Calculated properties

diarsenic trisulfide in P$\bar{1}$, (001) facet by HSE06, as a correction to r2SCAN+rVV10 -> HSE06 E$_{vac}$ − E$_{VBM}$ at the most stable surface 5.84 eV, depth of the HSE06 conduction band minimum below the vacuum level 3.35 eV